Computed values

| compound | symmetry | case | functional | remark | result |
|---|---|---|---|---|---|
| In-Ga-Zn oxide (amorphous, 2:3:1 metal atomic ratio) | - | O atom (bonded to 1 In, 2 Ga and 1 Zn; to 1 In and 2 Ga without the defect; 3.64 Å from the defect) at an O vacancy (charge +2; the missing O was bonded to 2 Ga and 1 Zn; nearest metals Ga at 2.0 Å, Zn at 2.1 Å, Zn at 2.7 Å, Ga at 3.2 Å and Ga at 3.2 Å) | LAK on r2SCAN geometries | such values missed their lab check; a learned potential made the glass; includes a lasting rearrangement of the glass | ¹⁷O NMR quadrupolar coupling parameter C_Q 3.18 MHz |
| N<sub>2</sub>H<sub>4</sub>/GaN(10-10) adsorption system with a bare substrate | - | coverage 1.01 per nm², intact | HSE06-D3//r2SCAN+rVV10 | not checked against measurements | electronic adsorption energy ΔE<sub>ads</sub>, exothermic negative -2.07 eV |
| β-Si3N4(0001) with 6.0 NH2 and 6.0 NH per nm² | - | band of the rock of NH2 bonded to Hf (one mode per cell) at the reacting site after the step N-HfCl2(NH2)* + NH3 → N-HfCl(NH2)2* + HCl (earlier: HfCl4 binds at N-H and loses Cl as HCl, then NH3 replaces the grafted group's Cl with NH2, releasing HCl), 1.5 nm² cell | rev-vdW-DF2 | such values missed their lab check in r2SCAN+rVV10; the product may have lower forms; less sure, as it couples to atoms that were held | harmonic frequency 628 1/cm |
| O interstitial near the amorphous HfO<sub>2</sub>/amorphous In<sub>3</sub>GaZn<sub>2</sub>O<sub>8</sub> interface | - | 5.1 Å into the amorphous HfO2 from interface 1, bonded to 3 Hf + 1 O at charge +2, bonded to 3 Hf at charge -2 | r2SCAN | one site in one model; shallow levels aren't counted; includes a wider rearrangement of the stack; the defect moves or rebonds away from this site | stable defect charge at E<sub>F</sub> − E<sub>V</sub> = 0, with E<sub>V</sub> that of a-In<sub>3</sub>GaZn<sub>2</sub>O<sub>8</sub> 0.00 e; stable charge q with the Fermi energy at the amorphous In<sub>3</sub>GaZn<sub>2</sub>O<sub>8</sub> conduction-band edge -2 e |
| Mg at the (221)[1-10] Σ9 STGB of bcc Mo | - | substituting for Mo, 1.12 solute atoms per nm² | LAK + Landauer transport | the same calculation in r2SCAN missed its lab check on pure metals' clean boundaries; may not be converged | added area-specific resistance vs. the undoped boundary -0.001 fΩ m²; specific resistance 0.943 fΩ m²; average reflection probability R 52.1 %; Landauer G/A 0.5520 ×10¹⁵ S/m² |
| tetragonal hafnium orthosilicate | No. 141 | defect pair of N substituting for O and Ti substituting for Hf (N<sub>O</sub>–Ti<sub>Hf</sub>), charge 0, spin 1/2, about Cs symmetry, nucleus: Ti with 7 O at 2.01 to 2.27 Å and 1 N at 2.06 Å, part of the defect, 2.06 Å from the atom with the most spin | PBEsol on HSE06 geometries | transition-metal guests' couplings missed their lab check | A<sub>iso</sub>(⁴⁷Ti) 3.40 MHz; A<sub>dip</sub>(⁴⁷Ti) (A∥ = A<sub>iso</sub> + 2A_dip) -0.33 MHz |
| cubic gallium(III) arsenide | No. 216 | Bi substituting for As at the As core of a 30° Shockley partial, Burgers vector 1/6⟨112⟩, line along ⟨110⟩, glide plane (111), core structure: glide set, with its core atoms paired along the line, one defect per 16.0 Å of line | r2SCAN | - | d<sub>min</sub>(Bi–X) in bulk, X = any neighboring atom, charge state 0 2.64 Å; q_Löwdin(Bi), bulk, defect charge 0 0.20 e; V<sub>rel</sub> in bulk (charge state 0) 15.7 Å^3 |
| IrSi | Pnma | dissolved Ag, rich limits set by the pure elements or spontaneous vacancies, ignoring other compounds | PBEsol on r2SCAN geometries | the same calculation in r2SCAN missed its lab check | Q (V_Si mechanism, equilibrium, Ir-rich, from the most stable site) 3.52 eV; Q (V_Si mechanism, equilibrium, Si-rich, from the most stable site) 7.89 eV |
| beta-Ga2O3 | C2/m | Ti on Ga's site next to interstitial O, charge 0, spin 1/2, on the Ga site with 6 O at a mean 2.00 Å, about C1 symmetry, nucleus: O with 1 Ti at 1.93 Å, 1 O at 1.97 Å and 1 Ga at 2.01 Å, part of the defect and with the most spin | DD-PBE0 on HSE06 geometries | this charge is never the stable one | isotropic ¹⁷O hyperfine constant A<sub>iso</sub> -35.2 MHz; uniaxial hyperfine constant b of the oxygen-17 nucleus (A∥ = a + 2b) -104 MHz; quadrupolar coupling constant χ of oxygen-17 -7.95 MHz; net spin within the atom's Voronoi cell 0.621 electrons |
| polar orthorhombic HfO<sub>2</sub> with Ce substituting for 12.5% of the cations | - | (111) film at -2% biaxial strain, one quasi-random Hf28Ce4O64 cell, uniform polarization reversal with oxygen crossing the cation planes, through Pbcm | PBEsol | the same calculation in r2SCAN+rVV10 missed its lab check; real films switch at far lower fields | ideal coercive field from the steepest point of the switching energy profile, forward 18.0 MV/cm; intrinsic switching field from the maximum slope of the energy path, backward 15.8 MV/cm |
| ScAl7N8 | Cm | Pd on Sc's site, an ordered alloy | DD-RSH-CAM | less sure for a partly filled d or f shell | (2+/+) thermodynamic transition level above the valence band edge 0.87 eV; (2+/+) thermodynamic transition level below the conduction band edge 5.13 eV; (+/0) thermodynamic transition level above the valence band edge 1.67 eV; donor ionization energy (+/0) 4.34 eV; acceptor ionization energy (0/-) 3.17 eV; (0/-) thermodynamic transition level below the conduction band edge 2.83 eV |
| Si(100)-2×1 saturated with one OH and one H per dimer (OH groups aligned on one side of the row) | - | band of the symmetric Hf-O stretch of O bonded to Hf and Si (mixed with the Si-O stretch of O bonded to Hf and Si; one mode per cell) at the reacting site after the step O-H* + O-HfCl3* → (O)2HfCl2* + HCl (earlier: HfCl4 binds at O-H and loses Cl as HCl), 1.2 nm² cell | rev-vdW-DF2 | the product may have lower forms | average length of the stretching bonds 1.929 Å |
| monoclinic zirconium dioxide | No. 14 | defect pair of Al substituting for Zr and C substituting for O (Al<sub>Zr</sub>–C<sub>O</sub>), charge +1, on the O site with 3 Zr at 2.05 to 2.16 Å | r2SCAN | such values missed their lab check | initial-state O 1s BE shift vs. pristine bulk (one atom at 2.0 Å from the defect center, lower-valued of 2 distinct environments there) 0.80 eV; O 1s BE shift vs. defect-free bulk in the initial-state approximation (single atom 2.0 Å from the defect centre, higher-valued of 2 environments at this distance) 1.15 eV; defect-induced change in the 1s binding energy of one oxygen atom 2.4 Å from the center of the defect (initial-state model, relative to the perfect crystal) 0.11 eV; defect-induced change in the 1s binding energy of one oxygen atom 2.5 Å from the center of the defect (initial-state model, relative to the perfect crystal) 0.05 eV; defect-induced change in the 1s binding energy of one oxygen atom 2.8 Å from the center of the defect (initial-state model, relative to the perfect crystal) 0.06 eV; defect-induced change in the 1s binding energy of one oxygen atom 2.9 Å from the center of the defect (initial-state model, relative to the perfect crystal) 0.16 eV |
| rutile stannic oxide | No. 136 | In substituting for Sn (In<sub>Sn</sub>), charge +1, spin 1, about C2v symmetry, nucleus: O with 2 Sn at 2.17 to 2.18 Å and 1 In at 2.31 Å, with the most spin, mean of 2 alike | PBEsol on HSE06 geometries | not a gapped ground state in this method | isotropic ¹⁷O hyperfine constant A<sub>iso</sub> -9.60 MHz; uniaxial hyperfine constant b of the oxygen-17 nucleus (A∥ = a + 2b) -37.5 MHz; quadrupolar coupling constant χ of oxygen-17 -4.69 MHz; net spin within the atom's Voronoi cell 0.525 electrons |
| gas-phase dissociative ionization e⁻ + NbF4(NHtBu) → NbF3(NHtBu) + F⁺ + 2 e⁻ | - | - | B2GP-PLYP-D3(BJ)//ωB97X-D3(BJ) | not checked against measurements | thermodynamic energy threshold E<sub>thr</sub> at 0 K 22.65 eV |
| In-Ga-Zn oxide (amorphous, 5:1:3 metal atomic ratio) | - | O atom (bonded to 1 In, 1 Ga and 2 Zn; to 1 Ga and 2 Zn without the defect; 2.73 Å from the defect) at an O vacancy holding one H (charge +1; as H on metal; the missing O was bonded to 2 In and 2 Zn; nearest metals In at 1.9 Å, Zn at 2.0 Å, Zn at 2.4 Å, In at 2.6 Å and Ga at 3.5 Å) | r2SCAN | not checked against measurements; a learned potential made the glass; without the cell's charged background, about 0.2 eV higher per unit of positive charge; with the core hole its sign may differ | O 1s binding energy shift in the initial-state approximation, relative to the O mean in the pristine film 0.68 eV; initial-state oxygen 1s core-electron binding energy minus that of the same atom without the defect 0.23 eV |
| hydroxylated alpha-phase Al<sub>2</sub>O<sub>3</sub> (0001) with 15.3 × 10¹⁴ bridging OH groups per cm² | - | Al atom (bonded to 3 O, and to O of the surface) of intact adsorbed Al(OiPr)3, coverage 0.73 per nm² | PBEsol ΔSCF on r2SCAN+rVV10 geometries | its lab check passed, but had no case like this | binding energy offset of the aluminum 2p3/2 photoemission peak from the substrate's own peak 0.81 eV |
| hexagonal molybdenum monocarbide | No. 187 | diffusion of interstitial Cd | optB86b-vdW on r2SCAN geometries | not checked against measurements | E<sub>m</sub> in the (001) plane 1.78 eV; upper limit on the migration energy for diffusion in all three dimensions 3.65 eV; solution energy at the highest saddle point, relative to bulk Cd 13.69 eV; relative energy of the true interstitial configuration, referenced to the most stable configuration with the atom on a host site 1.61 eV; activation energy for migration as a true interstitial, with no stop on a host atom's site 3.24 eV |
| a single Fe adatom at an A step (with a square microfacet) of Os(0001) | - | - | r2SCAN+rVV10 | - | energy change for attachment to the step from the lower terrace, relative to the terrace site -1.135 eV |
| (111)-oriented copper with 13.7 × 10¹⁴ sulfur atoms/cm² added to its bare surface | - | recoil ejection of S from the surface, kick along the outward normal to the S atom, which has 4 S-Cu bonds to the surface and is outermost, 0.66 nm² cell at 0 K, one trajectory after a recoil of 7.492 eV | r2SCAN molecular dynamics | - | outward z-displacement of S at time 8.14 fs 0.53 Å; outward z-displacement of S at time 17.31 fs 1.07 Å; outward z-displacement of S at time 26.71 fs 1.51 Å; outward z-displacement of S at time 42.14 fs 2.03 Å; outward z-displacement of S at time 63.4 fs 2.55 Å; outward z-displacement of S at time 88.88 fs 3.02 Å |
| wurtzite AlN | P63mc | O on N's site next to Ti on Al's site, charge -1, spin 3/2, about C1 symmetry, nucleus: Ti with 3 N at 2.06 to 2.21 Å and 1 O at 2.16 Å, part of the defect and with the most spin | HSE06 | - | net spin within the atom's Voronoi cell 1.909 electrons; N<sub>s</sub>↑ − N<sub>s</sub>↓ in the atom's PAW sphere 0.023 electrons; net p-electron spin within the atom's projector augmented-wave sphere 0.040 electrons; atomic d spin population ρ<sub>d</sub> (PAW sphere) 1.593 electrons |
| ordered Hf<sub>0.5</sub>Zr<sub>0.5</sub>O<sub>2</sub> | No. 7 | defect pair of C substituting for O and Sc substituting for Hf (C<sub>O</sub>–Sc<sub>Hf</sub>), polar orthorhombic phase, Hf and Zr in alternate (001) planes, charge 0, spin 1/2, on the O site with 2 Hf and 1 Zr at a mean 2.11 Å, about C1 symmetry, nucleus: O with 1 C at 1.39 Å, 1 Sc at 2.05 Å and 1 Zr at 2.12 Å, 1.39 Å from the atom with the most spin | HSE06 | this charge is never the stable one | isotropic ¹⁷O hyperfine constant A<sub>iso</sub> -16.9 MHz; uniaxial hyperfine constant b of the oxygen-17 nucleus (A∥ = a + 2b) -25.6 MHz; quadrupolar coupling constant χ of oxygen-17 -6.89 MHz; EFG asymmetry parameter η 0.16; net spin within the atom's Voronoi cell 0.148 electrons; N<sub>s</sub>↑ − N<sub>s</sub>↓ in the atom's PAW sphere 0.003 electrons |
| MoBr<sub>4</sub>(ads) on Si-terminated t-MoSi<sub>2</sub>(112) (Br precoverage = 6.5 nm⁻²) | - | 1.24 nm² cell | optB88-vdW//rev-vdW-DF2 | the same calculation in rev-vdW-DF2 missed its lab check on clean surfaces; the surface itself rearranges; the layer has a lower arrangement that the search missed | adsorbate binding energy (negative = attractive) -0.66 eV |
| amorphous ZrF4 | - | reaction Zr* + 4 F* + 3 HNMe2(g) → Zr vacancy + ZrF(NMe2)3(g) + 3 HF(g) at a top Zr atom (originally bonded to 6 F), 1.39 nm² cell | r2SCAN+rVV10 | this method missed its lab check on which materials etch; one site of one small amorphous model | energy of the overall reaction per atom removed 6.52 eV |